Simulation summary

| Crystal | Symmetry | Functional | Result |
|---|---|---|---|
| nickel(II) telluride | R-3m, No. 166 | r2SCAN+rVV10 | degree of current spin polarization (negative when minority-spin dominated) 0.0 %; rms electron velocity at the Fermi level 5.29 10⁵ m/s; lowest Drude plasma frequency in any crystal direction 3.96 eV; ρλ product 11.2 10⁻¹⁶ Ω m²; best-axis resistivity scaling figure of merit ρ0 × λ 10.0 10⁻¹⁶ Ω m²; highest ρλ among the transport axes 15.0 10⁻¹⁶ Ω m² |
| AlMo2Nb | P4_2/mmc, No. 131 | r2SCAN+rVV10 | degree of current spin polarization (negative when minority-spin dominated) 0.0 % |
| Zr4RhPd | I422 | r2SCAN | degree of current spin polarization (negative when minority-spin dominated) 0.0 % |
| In3Hf2CCl2 | P-3m1, No. 164 | r2SCAN+rVV10 | degree of current spin polarization (negative when minority-spin dominated) 0.0 %; rms electron velocity at the Fermi level 8.13 10⁵ m/s; lowest Drude plasma frequency in any crystal direction 0.30 eV; ρλ product 20.4 10⁻¹⁶ Ω m²; best-axis resistivity scaling figure of merit ρ0 × λ 13.6 10⁻¹⁶ Ω m²; largest plasma energy ħω_p along any direction 6.02 eV |
| awaruite (Ni3Fe) | - | PBE | degree of current spin polarization (negative when minority-spin dominated) 66 %; majority-minus-minority spin difference in the squared Drude plasma frequency Δ(ω_p²) 23.6 eV² |
| Li2PdPt | I4/mmm | r2SCAN+rVV10 | degree of current spin polarization (negative when minority-spin dominated) 0.0 %; rms electron velocity at the Fermi level 9.28 10⁵ m/s; lowest Drude plasma frequency in any crystal direction 3.06 eV; ρλ product 10.8 10⁻¹⁶ Ω m²; best-axis resistivity scaling figure of merit ρ0 × λ 7.9 10⁻¹⁶ Ω m²; highest ρλ among the transport axes 41.7 10⁻¹⁶ Ω m² |
| antiperovskite AlLa3N | - | r2SCAN | degree of current spin polarization (negative when minority-spin dominated) 0.0 %; lowest Drude plasma frequency in any crystal direction 3.29 eV; largest plasma energy ħω_p along any direction 3.29 eV; ρλ product 22.4 10⁻¹⁶ Ω m²; best-axis resistivity scaling figure of merit ρ0 × λ 22.4 10⁻¹⁶ Ω m²; highest ρλ among the transport axes 22.4 10⁻¹⁶ Ω m² |
| IrNiLuB | P1, No. 1 | r2SCAN | degree of current spin polarization (negative when minority-spin dominated) 0.0 %; lowest Drude plasma frequency in any crystal direction 1.91 eV; largest plasma energy ħω_p along any direction 2.58 eV; ρλ product 25.1 10⁻¹⁶ Ω m²; best-axis resistivity scaling figure of merit ρ0 × λ 18.0 10⁻¹⁶ Ω m²; highest ρλ among the transport axes 32.0 10⁻¹⁶ Ω m² |